First-principles data

* LiCuSb2S4 [Pm], (001) surface: r2SCAN specific surface energy 0.20 J/m2
* NH4Rb4Mn2Cl9 [I-4m2]: r²SCAN+rVV10 net magnetic moment μ 0.00 μ_B/atom
* GaCrMo2O8 [Immm], u: Mo 1.7: r²SCAN+U with 1.7 eV on Mo oxygen evolution overpotential η 0.45 V, Gibbs free energy change for converting adsorbed OH to adsorbed O 1.68 eV, ΔG_OH* 0.64 eV
* rubidium perrhenate (RbReO4) [#62], (111) surface plane: r²SCAN+rVV10 specific surface energy 0.30 J/m2
* OsSi4P4 [#1]: r2SCAN V/N 16.9 Å³/atom
* MgPtGe [P-62m]: r2SCAN V/N 16.8 Å³/atom
* SnSb3S3Br5 [#1]: HSE06 theoretical E_gap 2.07 eV
* PbWTe3 [P-1]: r²SCAN+rVV10 surface energy weighted by Wulff facet area fractions 0.35 J/m2, dominant facet family's share of the equilibrium crystal shape (ECS) area 51 %, flatness of the Wulff construction 2.42, elongation ratio of the Wulff shape 1.1, energy of formation for a particle 5 nanometres in size -0.132 eV atom⁻¹
* pentatungsten trisilicide (W5Si3) [#129]: LDA mass per unit volume 14.76 g/cm³, E_compound − E_competing phases 5 meV/atom, total density of states (TDOS) at EF 0.27 per eV per atom [observed: W5Si3 (I4/mcm): density = 14.4 g/cm³ (298 K)]
* BaUP2 [#166]: r2SCAN mass per unit volume 6.40 g/cm³, E_compound − E_competing phases -7 meV/atom, atomisation energy per atom 4.87 eV atom⁻¹, total density of states (TDOS) at EF 0.62 per eV per atom
* cubic double perovskite BYNO, ion: H, by: interstitial, directions: 3: a search for hops corrected in HSE06 (with a learned potential, which alone relaxed some or all structures) (remark: here with no correction for the supercell's size) 3D migration barrier of interstitial H (HSE06) 0.60 eV
* CoGa5O9 [#2]: r2SCAN V/N 10.2 Å³/atom
* Ca7Mn8BTe8O48 [#1]: r²SCAN+U (remark: the magnetic order is undecided) maximum on-site magnetic moment 3.29 μ_B, spontaneous magnetization 0.01 T, energy by which FM order is favored over the best competing order -1 meV per magnetic atom
* Pd2IrSbTe2 (001) surface [#62]: RPBE (remark: on the first side of (001), next to Ir and Pd) E_ads(dissociated H2, adjacent fragments, RPBE) -0.03 eV
* Cu3SbS3 [#62], H_i: the study of a defect (r²SCAN, against HSE06's band edges) mid-gap defect formation energy in the most favourable chemical-potential limit 1.47 eV
* Zn15Sn2Ge15As32 [#81]: HSE06 net magnetic moment μ 0.00 μ_B/atom
* VGaAl2 [#119]: r²SCAN+rVV10 net magnetic moment μ 0.00 μ_B/atom
* Li4NiSn4O12 [#4]: r2SCAN mass per unit volume 5.47 g/cm³, E_compound − E_competing phases 62 meV/atom, atomisation energy per atom 4.57 eV atom⁻¹
* TiWAs4 (001) surface [#12], sites: 1: RPA, on RPBE's structures RPA adsorption energy of H 0.03 eV
* Ti5Au4 [P4/nmm]: r2SCAN heat of formation -0.42 eV atom⁻¹
* Ba24Bi15O60(NO4) [#160]: r2SCAN net magnetic moment μ 0.00 μ_B/atom
* MnSe2O7 [#15]: r²SCAN+U+rVV10 heat of formation -0.96 eV atom⁻¹
* AcCu8In7O16 [#63]: HSE06 theoretical E_gap 1.83 eV
* Ni6IrZn3Ga2 [P1], (001) surface, no spin: r2SCAN specific surface energy 1.57 J/m2